Simulation summary

Al2B2GeO12Sr2Ti [P-3, No. 147], temperature: 300
functional: Boltzmann equation in PET-MAD, on a structure that the potential relaxed and DFT didn't
directionally averaged lattice contribution to the thermal conductivity at 300 K (MLFF + BTE): 4.32 W/m-K
MLIP-BTE lattice thermal conductivity κL in the best-conducting direction at 300 K: 5.58 W/m-K
phonon thermal conductivity κph in the direction where it is lowest, from the Boltzmann equation with an ML potential at 300 K: 1.80 W/m-K
anisotropy factor κ_lat(max)/κ_lat(min) at T = 300 K from the BTE with MLIP force constants: 3.09
orientation-averaged phonon thermal conductivity at 300 K excluding phonon-isotope scattering (BTE with MLIP force constants): 4.37 W/m-K
MLIP-predicted mean relative line width of the phonon modes at 300 K from the Peierls-Boltzmann equation: 2.11 %

Pb3GeTe3S [R3m], temperature: 300
functional: r²SCAN+rVV10
κL along c at 300 K (r2SCAN-BTE): 1.26 W/m-K

CsIn2P3Zn [Ama2, No. 40]
functional: DFT-HSE06
calculated band-gap energy: 1.25 eV

Na2YO2F [P-3m1]
functional: DFT-r2SCAN
formation enthalpy: -3.01 eV/atom

Al2GaInSb4 (001) [P-42m, No. 111]
functional: r²SCAN+rVV10
surface energy γ: 0.88 J m⁻²

B4NbY [P6/mmm, No. 191]
functional: DFT-r2SCAN
formation enthalpy: -0.74 eV/atom

AlGaSb2 [R3m, No. 160], carriers: electrons, level: amset-hse06, length: 16, thickness: 5, oxide: 1, gates: 2, supply: 0.7, off: -8
functional: DFT-HSE06
remark: with a gap too narrow to bar tunnelling
SS (nFET): 67 mV per decade
NMOS DIBL: 47 mV/V

Be3Se4Zn [I-42m, No. 121]
functional: DFT-r2SCAN
formation enthalpy: -0.90 eV/atom